Calculated properties

At the r2SCAN+U level, CsVOF3 [No. 55] shows an electron density of states mass of 21 m_e, an effective density of conduction states at 300 K of 2.4e+21 per cm³, a distance to the next conduction band of its spin of 0.00 eV, a hole density of states mass of 40 m_e, an effective density of valence states at 300 K of 6.4e+21 per cm³ and a distance to the next valence band of its spin of 0.00 eV.
According to r²SCAN, ScMgAuAl [F-43m] has a nearest neighbours (Mg–Au) of 2.89 Å, a nearest neighbours (Sc–Al) of 2.89 Å and a nearest neighbours (Sc–Au) of 2.89 Å.